At the DFT (r2SCAN) level, ZnInAlO4 in Cmcm shows an energy of formation of -2.25 eV per atom. At the r²SCAN+rVV10 level, γ-nickel (spin-restricted) shows an energy of formation of 0.12 eV per atom. At the HSEsol level, Mg3HgZn12Te16 in I-4m2 shows an energy of formation of -0.64 eV per atom. At the r²SCAN+rVV10 level, CaAuBi in F-43m shows an energy of formation of -0.80 eV per atom. At the r²SCANh level, ZrTe7Se8O32 in P1 shows an energy of formation of -1.04 eV per atom. At the r²SCAN+rVV10 level, Hg8Cd3RhTe8S4 in Cm shows an energy of formation of -0.24 eV per atom. According to r²SCAN+rVV10, SrEr2O4 in Pnma has an energy of formation of -3.76 eV per atom. According to DFT (r2SCAN), ZrCuGe2 in P4/nmm has an energy of formation of -0.51 eV per atom. At the DFT (r2SCAN) level, Ca2Pd2Sb in Fdd2 shows an energy of formation of -0.87 eV per atom. At the DFT (r2SCAN) level, LiGdTe2 in P3m1 shows an energy of formation of -1.50 eV per atom. At the DFT (r2SCAN) level, La2SbH3 in C2/m shows an energy of formation of -0.96 eV per atom. According to DFT (r2SCAN), Ag8Nb(BC4N4)7(CN)4 in R3 has an energy of formation of 0.34 eV per atom.